Calculated properties

Q: What does LAK on r²SCAN geometries give for an In atom (neighbours O at 2.12, 2.12, 2.16, 2.16, 2.18 and 2.57 Å; nearest metal Ga at 2.86 Å; 4.51 Å from the defect) at an O vacancy (charge +1; the missing O was bonded to 1 In, 1 Ga and 2 Zn; nearest metals Ga at 1.9 Å, Zn at 2.0 Å, Zn at 2.3 Å, In at 2.5 Å and Zn at 3.0 Å) in non-crystalline InGaZnO₄ formed by cooling at 3 kelvin per picosecond (remark: not checked against measurements; a learned potential made the glass; the isotropic part lacks core polarization; this form is never the stable one in HSE06)?
A: The isotropic ¹¹⁵In HFCC is 74.2 MHz, the smallest-magnitude eigenvalue of the In-115 hyperfine matrix is 72.7 MHz, the principal ¹¹⁵In hyperfine coupling constant of intermediate magnitude is 73.1 MHz and the principal value of A(¹¹⁵In) with the largest magnitude is 76.9 MHz.